crystal	space group	system	functional	remark	result
initially bare Ta(110), after adsorbing 4.3 Cl per nm²	-	0.92 nm² cell	r2SCAN+rVV10	-	mean QTAIM (Bader) atomic charge of added Cl bonded to 3 Ta -0.73 e; d(Cl-Ta), mean for added Cl bonded to 3 Ta 2.573 Å
Nb2N	P-31m	vanadium interstitial migration	r2SCAN	not checked against measurements	barrier to migration parallel to the (001) plane 0.49 eV; upper bound on the 3D migration barrier 0.63 eV; dissolution energy of V at the rate-limiting saddle point (reference: bulk vanadium) 6.15 eV; ΔE (true interstitial − most stable form, on a host atom's site) 0.05 eV; Em for the direct interstitial mechanism, solute never residing on a host site 0.45 eV